Calculated properties

## Ga2AlIn3N3Sb3 (space group P31m, #157)
DFT-PBEsol results
volume: 21 Å3/atom

## BiSn2Pd8 (space group C2/m, #12), uniaxial strain ε = +1.6% along [100]
r2SCAN+SOC results
electronic DOS in a window of about ±0.4 eV centered on the Fermi energy: 0.427 states/eV per atom

## Co5NiIn6 (space group Cmmm)
PET-OMat-S (machine-learned potential) results
volume: 15 Å3/atom

## CrCu2Pd (space group Fm-3m)
vdW-DF-C09 results
remark: not the ground state
net spin moment: 1.0 μ_B/atom